Computed values

LAK on r2SCAN geometries run on low-density amorphous structure of InGaZnO4 at 5.53 grams per cubic centimetre, Ga atom (bonded to 4 O; 3.50 Å from the defect) at an O vacancy holding one H (charge -1; as H on metal; the missing O was bonded to 1 Ga and 2 Zn; nearest metals Zn at 1.8 Å, Zn at 2.5 Å, Ga at 2.7 Å, Zn at 3.4 Å and Ga at 3.8 Å) (remark: such values missed their lab check; a learned potential made the glass; metals trap two of the electrons, and in HSE06 such forms are almost never as stable as charge +1) finished: quadrupole coupling C_Q of ⁷¹Ga = -12.4 MHz